Computed values

Task: estimate the r2SCAN+rVV10 result for SrLaCrGeO₆ in F-43m, No. 216.
Answer: calculated density 6.58 g/cm3, energy relative to competing phases 18 meV per atom and cohesive energy per atom 6.00 eV/atom

Task: estimate the r2SCANh result for Y₁₆AuGa₁₅O₄₈ in P-1, No. 2.
Answer: calculated density 6.45 g/cm3 and energy relative to competing phases 60 meV per atom

Task: estimate the RPBE result for MgPd₈Sb₂ in Immm, No. 71 (remark: +0.81 eV on another face).
Answer: ΔE_H* − ΔE_S* (RPBE) 0.52 eV

Task: estimate the the study of a defect (r2SCAN+rVV10, against HSE06's band edges, with one trapped carrier's self-interaction removed) result for Zn replacing Ga (Zn_Ga) in GaTeCl in Pnnm, No. 58.
Answer: mid-gap defect formation energy in the most favourable chemical-potential limit 0.30 eV and peak position of the acceptor luminescence band 1.36 eV

Task: estimate the DFT-r2SCAN result for CaSc₂O₄ in Pnma, No. 62.
Answer: magnetization M 0.00 μ_B/atom

Q: What does DFT-r2SCAN give for a H interstitial defect (Hᵢ) in MoGeSi in Pnma, No. 62?
A: The H binding energy (one added atom) is -1.11 eV, the excess volume of the cell with one added H atom over the pristine cell is 3.0 Å³ and the difference in total cell magnetic moment (with minus without one interstitial H atom) is 0.00 μ_B.

Q: What does DFT-r2SCAN give for PdHf₁₅O₃₂ in C2, No. 5?
A: The magnetization M is 0.00 μ_B/atom.

Q: What does DFT-r2SCAN give for Y3Ni in Cmcm?
A: The V/N is 26.9 Å3/atom.

Q: What does r2SCAN+U give for Lu₃HfV₄O₁₂ in P2₁/m, No. 11?
A: The V/N is 10.9 Å3/atom.

Task: estimate the DFT-HSE06 result for LiSc₁₂(NH)(NH₂)₅F₃₀ in P1, No. 1.
Answer: theoretical VBM–CBM gap 4.93 eV

Q: What does DFT-r2SCAN give for Ca₆CrRuN₆ in R3, No. 146?
A: The V/N is 15.6 Å3/atom.

Q: What does DFT-r2SCAN give for La₂PS in R-3m, No. 166?
A: The bulk modulus B0 is 79 GPa.

Q: What does DFT-r2SCAN give for the (001) surface of Ta₂WAu in P4/mmm, No. 123 (remark: on the Ta side of (001), O nearest to Ta, H to W)?
A: The r2SCAN activation energy for dissociation of adsorbed H₂O is 0.23 eV and the r2SCAN TS energy for H₂O dissociation relative to the gas-phase molecule and clean surface is -0.56 eV.

Q: What does DFT-r2SCAN give for Co₅Ga₄Ge in R-3m, No. 166?
A: The magnetization M is 0.00 μ_B/atom.

Q: What does r2SCAN+rVV10 give for CsNb₂Ge₂As₂ in I4/mmm, No. 139?
A: The elastic shear modulus is 48 GPa and the Young's modulus (Y) is 119 GPa.

Task: estimate the r2SCAN, against HSE06's band edges result for an Au interstitial defect (Auᵢ) in GaAl₃O₆ in P2₁/c, No. 14.
Answer: donor transition level below the conduction band minimum 1.27 eV, deepest defect level measured from the nearest band edge 1.27 eV and defect acceptor level above the valence band edge 4.49 eV

Q: What does DFT-HSE06 give for LaBN2 in R-3c?
A: The theoretical VBM–CBM gap is 3.09 eV.

Task: estimate the DFT-r2SCAN result for the (110) surface of Y3AlO6 in Cmc21.
Answer: r2SCAN energy change on adsorption of H₂ without dissociation -0.13 eV

Q: What does DFT-r2SCAN give for Li₂MgF₄ in P4₁22, No. 91?
A: The bulk modulus B0 is 66 GPa.

Task: estimate the DFT-r2SCAN result for alpha-Zr₅Si₄.
Answer: V/N 18.5 Å3/atom

Q: What does DFT-r2SCAN give for Y₅Ni₂Br₂ in I4/mcm, No. 140?
A: The V/N is 26.9 Å3/atom.

Q: What does DFT-r2SCAN give for LuPa₃N₄ in P4/nmm, No. 129?
A: The calculated density is 13.05 g/cm3, the energy relative to competing phases is 23 meV per atom, the cohesive energy per atom is 7.16 eV/atom and the DOS at the Fermi level is 0.55 per eV per atom.

Task: estimate the DFT-HSE06 result for SrMn3InAl7Te16 in P1.
Answer: formation enthalpy -0.67 eV/atom

Q: What does DFT-r2SCAN give for CdSe₃I₂ in P-1, No. 2?
A: The calculated density is 4.55 g/cm3, the energy relative to competing phases is 29 meV per atom and the cohesive energy per atom is 2.19 eV/atom.